Simulation summary

## underdense amorphous InGaZnO4 of density 5.53 g/cm³, O atom (bonded to 2 Ga and 1 Zn at 1.88 to 1.97 Å), melt-quench model no. 4, without defects
HSE06 on r2SCAN geometries results
remark: such values missed their lab check; a learned potential made the glass
C_Q (e²qQ/h) of ¹⁷O: 5.58 MHz